{"formula": "silicon monotelluride", "sg": "Cmc2₁", "case": "sheet, 3 monolayers", "xc": "r2SCAN+D3(BJ)", "ionization potential [eV]": 4.65}
{"formula": "BiCuSrSe₃(010) slab", "sg": "P2₁/m", "case": "d_slab = 4.1 Å", "xc": "DFT (PBEsol)", "ionization potential [eV]": 4.63}
{"formula": "cadmium monosulfide(112̄0) slab", "sg": "R3m", "case": "d_slab = 8.2 Å", "xc": "DFT (PBEsol)", "ionization potential [eV]": 6.06, "measured": "CdS (P63mc): ionisation energy = 7.21 eV"}
{"formula": "HfMoO4", "sg": "I41/amd", "case": "(110) surface, 5.3 Å film", "xc": "N12", "ionization potential [eV]": 3.70}
{"formula": "BiScSr₂O₆(112̄0) slab", "sg": "R3̄", "case": "d_slab = 5.8 Å", "xc": "hybrid DFT (HSE06)", "ionization potential [eV]": 6.32}
{"formula": "Y₂Ge₃N₄O₃", "case": "(100) film, with a thickness of about 8 Å, orientation given in the ordered crystal's own axes", "xc": "DFT (PBEsol)", "ionization potential [eV]": 4.75}
{"formula": "Bi₂Ge₂O₇(110) slab", "sg": "C2/m", "case": "d_slab = 5.7 Å", "xc": "hybrid DFT (HSE06)", "ionization potential [eV]": 7.29}
{"formula": "PbSr₄Se₅(100) slab", "sg": "I4/m", "case": "d_slab = 4.9 Å", "xc": "HISS+SOC", "ionization potential [eV]": 4.55}
{"formula": "wolframite-type gallium orthotantalate(001) slab", "case": "d_slab = 7.4 Å", "xc": "DFT (r2SCAN)", "ionization potential [eV]": 7.07}
{"formula": "InZnNO(100) slab", "sg": "Pca2₁", "case": "d_slab = 8.8 Å", "xc": "r2SCAN+D3(BJ)-ATM", "ionization potential [eV]": 5.51}
{"formula": "ZnHgS₂", "case": "(110) film, roughly 8 angstroms thick, using the ordered phase's crystallographic axes, outermost sulfur atoms replaced by selenium", "xc": "DFT-LDA", "ionization potential [eV]": 5.73}
{"formula": "La2CoSi", "sg": "R3m", "case": "(11-20) surface, 8.1 Å film", "xc": "DFT-LDA", "ionization potential [eV]": 3.22}